DFT results

formula, space group, theory, theoretical Eg [eV]
HfAl, P-6m2, DFT (PBEsol), 0.00
monoclinic GaAl3PSb3, "Cm, no. 8", r2SCAN meta-GGA, 0.80